DFT results

| formula | space group | theory | formation energy [eV/atom] | experiment |
|---|---|---|---|---|
| IrPd₅V₂ | Amm2 | r²SCAN | -0.27 | - |
| NaSrInF6 | P-31c | r²SCAN | -3.33 | - |
| BaP₂Pd₂Sr | P3̄m1 | r²SCAN | -1.09 | - |
| stannous sulfate | P1̄ | r²SCAN+rVV10 | -1.51 | SnSO4 (Pnma): formation enthalpy = -887 kJ/mol |
| Co₃Ni₄Pd | C2/m | r²SCAN | 0.03 | - |
| CrFeRu2 | Amm2 | r²SCAN | 0.17 | - |
| CdTe | R-3m | r²SCAN+rVV10 | -0.40 | CdTe (zincblende, F-43m): formation enthalpy = -22.1 kcal/mol |
| La2AlSn2 | C2/m | r²SCAN | -0.75 | - |
| AlCePt | Pnma | r²SCAN | -1.11 | - |
| AuMg₆Pd₅ | Cmmm | r²SCAN | -0.70 | - |
| Ba₄Fe₃O₁₂Sr | Im3̄m | r²SCAN+U | -2.21 | - |
| Sr₆Zn₅ | Immm | r²SCAN | -0.13 | - |